Calculated properties

- C₁₂H₄F₄Cl₂Se₂ (space group P-1, triclinic): r²SCAN+D3(BJ)-ATM static dielectric constant κ 3.5
- ordered Cs₁.₅K₀.₅AgSb (space group Pm, monoclinic): DFT-PBEsol (remark: doubtful) static dielectric constant κ 12.4
- anatase titanium(IV) oxide (space group I4₁/amd, tetragonal), biaxial ε∥ = -2%, (001) plane: DFT-PBEsol static dielectric constant κ 36.2 [experimental value: unstrained TiO2 (anatase, I41/amd): static permittivity 31 (average over directions)]
- GaAlPAs (space group Pmm2), -3% biaxial strain in the (001) plane: DFT-PBEsol static dielectric constant κ 12.2
- K₂UO₄ (potassium monouranate) (space group Cmmm, orthorhombic): r²SCAN+D3(BJ) static dielectric constant κ 6.9
- γ-Ba₄Ta₂O₉ (space group P6₃/m, hexagonal), -1.2% strain applied along the [1-100] axis: DFT-PBEsol static dielectric constant κ 17.7
- zinc-blende cadmium monosulfide (space group F-43m, cubic): DFT-PBEsol (remark: doubtful) static dielectric constant κ 9.9 [experimental value: CdS (P63mc): static permittivity 8.9 (300 K)]
- Ba₂BiTaO₆ (space group R-3, rhombohedral), at p = 3 GPa: DFT-PBEsol static dielectric constant κ 62.3
- ordered ZnSn₀.₅Si₀.₅O₃ (space group R3, rhombohedral): DFT-PBEsol static dielectric constant κ 18.0
- KSbF6 (space group Fm-3m), +1.5% uniaxial strain along [001], other dimensions held: DFT-PBEsol static dielectric constant κ 3.3
- Zn3S2Se (space group P63mc), at 2 GPa: DFT-PBEsol static dielectric constant κ 9.0
- RbUO3Cl (space group P21/m): DFT-r2SCAN static dielectric constant κ 10.1